With HSE06 on r2SCAN geometries, we obtain for an In atom (bonded to 5 O and 1 H; to 6 O without the defect; 2.03 Å from the defect) at an O vacancy holding one H (charge +1; as H on metal; the missing O was bonded to 3 In; nearest metals In at 2.0 Å, In at 2.2 Å, In at 2.3 Å, Ga at 3.2 Å and Zn at 3.6 Å) in low-density amorphous structure of InGaZnO$_4$ at 4.75 grams per cubic centimetre (remark: such values missed their lab check, which had only other elements; a learned potential made the glass) a ¹¹⁵In quadrupole coupling C_Q (eQV_zz/h) of 219 MHz.

Calculations on an In atom (bonded to 6 O at 2.07 to 2.36 Å) in amorphous In-Ga-Zn oxide (In:Ga:Zn = 3:1:2) (defect-free, quenched sample 6) with r2SCAN with semicore states (remark: such values missed their lab check, which had only other elements; a learned potential made the glass) yield a ¹¹⁵In quadrupole coupling C_Q (eQV_zz/h) of 151 MHz.

With LAK on r2SCAN geometries, we obtain for an In atom (bonded to 5 O; to 6 O without the defect; 2.14 Å from the defect) at an O vacancy (charge 0; the missing O was bonded to 4 In; nearest metals In at 1.6 Å, In at 2.1 Å, In at 2.1 Å and In at 2.7 Å) in amorphous In$_2$O$_3$ (remark: such values missed their lab check, which had only other elements; a learned potential made the glass; it may ionize in a larger cell) a ¹¹⁵In quadrupole coupling C_Q (eQV_zz/h) of 162 MHz.

With HSE06 on r2SCAN geometries, we obtain for an In atom (bonded to 6 O at 2.08 to 2.29 Å) in a-In-Ga-O (cation ratio In:Ga = 2:1) (quenched, defect-free, sample ID 2) (remark: such values missed their lab check, which had only other elements; a learned potential made the glass) a ¹¹⁵In quadrupole coupling C_Q (eQV_zz/h) of 209 MHz.

With HSE06 on r2SCAN geometries, we obtain for an In atom (bonded to 7 O; 3.97 Å from the defect) at an O vacancy holding one H (charge +1; as H on metal; the missing O was bonded to 2 In and 1 Ga; nearest metals Ga at 1.8 Å, In at 2.6 Å, In at 2.6 Å, Ga at 2.9 Å and In at 3.6 Å) in a-In-Ga-O (cation ratio In:Ga = 3:1) (remark: such values missed their lab check, which had only other elements; a learned potential made the glass) a ¹¹⁵In quadrupole coupling C_Q (eQV_zz/h) of -122 MHz.

With LAK on r2SCAN geometries, we obtain for an In atom (bonded to 5 O; 3.18 Å from the defect) at an O vacancy (charge +2; the missing O was bonded to 2 In and 2 Zn; nearest metals Zn at 2.2 Å, Zn at 2.4 Å, In at 2.5 Å, In at 2.7 Å and Ga at 2.9 Å) in amorphous In-Ga-Zn oxide (In:Ga:Zn = 2:1:1) (remark: such values missed their lab check, which had only other elements; a learned potential made the glass; includes a lasting rearrangement of the glass; the sign means little, as η is near 1) a ¹¹⁵In quadrupole coupling C_Q (eQV_zz/h) of 262 MHz.

Calculations on an In atom (bonded to 5 O; 2.71 Å from the defect) at interstitial H (charge -1; as a hydroxyl; nearest metals In at 2.6 Å, In at 2.7 Å, In at 3.0 Å, Zn at 3.0 Å and In at 3.2 Å) in amorphous indium gallium zinc oxide with an atomic ratio of In:Ga:Zn = 4:2:3 with r2SCAN (remark: such values missed their lab check, which had only other elements; a learned potential made the glass; metals trap two of the electrons, and in HSE06 such forms are almost never as stable as charge +1) yield a ¹¹⁵In quadrupole coupling C_Q (eQV_zz/h) of 266 MHz and an asymmetry parameter η of the electric field gradient tensor of 0.23.

Calculations on an In atom (bonded to 5 O; 2.61 Å from the defect) at an O vacancy holding one H (charge -1; as H on metal; the missing O was bonded to 2 In and 2 Zn; nearest metals In at 1.6 Å, In at 1.9 Å, In at 2.5 Å, Zn at 2.5 Å and Zn at 2.8 Å) in amorphous indium gallium zinc oxide with an atomic ratio of In:Ga:Zn = 5:1:6 with r2SCAN (remark: such values missed their lab check, which had only other elements; a learned potential made the glass; it may ionize in a larger cell; metals trap two of the electrons, and in HSE06 such forms are almost never as stable as charge +1; includes a lasting rearrangement of the glass) yield a ¹¹⁵In quadrupole coupling C_Q (eQV_zz/h) of -162 MHz and an asymmetry parameter η of the electric field gradient tensor of 0.63.

Calculations on an In atom (bonded to 6 O; 2.95 Å from the defect) at interstitial H (charge -1; as H on metal; nearest metals In at 1.9 Å, In at 2.1 Å, In at 2.9 Å, In at 3.0 Å and Zn at 3.4 Å) in amorphous indium gallium zinc oxide with an atomic ratio of In:Ga:Zn = 4:1:1 with HSE06 on r2SCAN geometries (remark: such values missed their lab check, which had only other elements; a learned potential made the glass; usually not the lowest form at this charge) yield a ¹¹⁵In quadrupole coupling C_Q (eQV_zz/h) of -151 MHz.

With r2SCAN, we obtain for an In atom (bonded to 5 O; 3.54 Å from the defect) at interstitial H (charge -1; as a hydroxyl; nearest metals Zn at 2.4 Å, Zn at 2.5 Å, In at 2.5 Å, In at 2.9 Å and In at 3.3 Å) in amorphous indium gallium zinc oxide with an atomic ratio of In:Ga:Zn = 5:1:3 (remark: such values missed their lab check, which had only other elements; a learned potential made the glass; it may ionize in a larger cell; metals trap two of the electrons, and in HSE06 such forms are almost never as stable as charge +1; includes a lasting rearrangement of the glass) a ¹¹⁵In quadrupole coupling C_Q (eQV_zz/h) of 218 MHz and an asymmetry parameter η of the electric field gradient tensor of 0.65.

Calculations on an In atom (neighbours O at 2.09, 2.14, 2.17, 2.20 and 2.39 Å; nearest metal Ga at 3.08 Å; 3.12 Å from the defect) at interstitial H (charge +1; as a hydroxyl; nearest metals Ga at 2.5 Å, Ga at 2.5 Å, In at 2.6 Å, Ga at 2.7 Å and In at 3.1 Å) in amorphous indium gallium zinc oxide with an atomic ratio of In:Ga:Zn = 2:2:1 with r2SCAN (remark: such values missed their lab check, which had only other elements; a learned potential made the glass) yield a ¹¹⁵In quadrupole coupling C_Q (eQV_zz/h) of 270 MHz and an asymmetry parameter η of the electric field gradient tensor of 0.55.

With r2SCAN, we obtain for an In atom (bonded to 6 O at 2.08 to 2.30 Å) in amorphous In-Ga-Zn oxide (In:Ga:Zn = 3:1:1) (defect-free, quenched sample 3) (remark: such values missed their lab check, which had only other elements; a learned potential made the glass) a ¹¹⁵In quadrupole coupling C_Q (eQV_zz/h) of -189 MHz and an asymmetry parameter η of the electric field gradient tensor of 0.44.

With LAK on r2SCAN geometries, we obtain for an In atom (bonded to 6 O at 2.06 to 2.23 Å) in a-In-Zn-O (cation ratio In:Zn = 1:1) (quenched, defect-free, sample ID 1) (remark: such values missed their lab check, which had only other elements; a learned potential made the glass) a ¹¹⁵In quadrupole coupling C_Q (eQV_zz/h) of 147 MHz.